rev-vdW-DF2 run on Zn(Me-amd) adsorbed on Ir(111), Me-amd: N,N'-dimethylacetamidinate (remark: some starts fell apart, so it may be short-lived) finished: minimum adsorbate–surface Zn–Ir distance = 2.50 Å, minimum adsorbate–surface N–Ir distance = 2.08 Å, Zn–N bond length in the adsorbate = 2.27 Å, r_max(C–N), adsorbate-internal bonds = 1.47 Å, internal C-C bond length of the adsorbate = 1.51 Å